Compound, Space group, System, Functional, Remark, Result
InSbS, "P21/m, #11", -, DFT (r2SCAN), -, density 5.194 g/cm³; mean distance to the nearest neighbour 2.646 Å; lattice constant a 4.870 Å; lattice constant b 4.073 Å; lattice constant c 8.964 Å; β of the conventional cell 105.0 °
Pb3Sn3S2Se4, "C2, #5", under biaxial strain of +1% in the (010) plane, PET-OMat-S (machine-learned potential), without LO-TO splitting, highest zone-center phonon frequency 176 cm-1
NbLiSeO6, "R3, #146", -, DFT-PBEsol, -, lowest optical phonon at the zone centre (negative if imaginary) 177.8 cm⁻¹; mean electronic relative permittivity 6.102; mean lattice thermal conductivity at 300 K 8.729 W/(m K); lattice thermal conductivity across the c axis at 300 K 8.273 W/(m K); lattice thermal conductivity along the c axis at 300 K 9.640 W/(m K); mean lattice thermal conductivity at 300 K with a single isotope of each element 8.767 W/(m K)
TaTiCN, "R-3m, #166", -, DFT-PBEsol, -, formation energy -1.19 eV/atom
ordered Cd0.6Hg0.4Se0.4Te0.6, "R3m, #160", -, DFT-PBEsol, -, bulk modulus 45 GPa
InZr4AgC2, "P-6m2, #187", -, DFT (r2SCAN), -, phonon-limited resistivity at 300 K 61.8 μΩ cm
VZrSi, "P4/nmm, #129", -, OFR2, -, formation energy -0.77 eV/atom
Al4SeS3Cl4, "P3m1, #156", -, B3LYP, doubtful: it includes the strain energy of another functional's geometry, energy of mixing from AlSCl and AlSeCl in the P3m1 structure 1.721 meV/atom